Computed values

Q: What does HSE06 hybrid DFT give for NaLa2TlSe4 (P2/m)?
A: The crystal density is 5.520 g/cm³, the average nearest-neighbor distance is 3.071 Å, the lattice parameter a is 7.615 Å, the b-axis length is 4.393 Å, the lattice parameter c is 7.813 Å and the lattice angle β of the conventional cell is 109.1 °.

Task: estimate the PET-OMat-S (machine-learned potential) result for Cu5RuAl6 (Cmmm).
Answer: E_f -0.3 eV per atom

Task: estimate the HSE06 hybrid DFT result for monoclinic CuPdRh6 (No. 12) ((001)-plane biaxial strain: +1.5%, cell clamped out of plane).
Answer: calculated bandgap 0.0 eV

Task: estimate the r2SCAN meta-GGA result for Sr3Pb5O8 (Cm).
Answer: E_f -1.9 eV per atom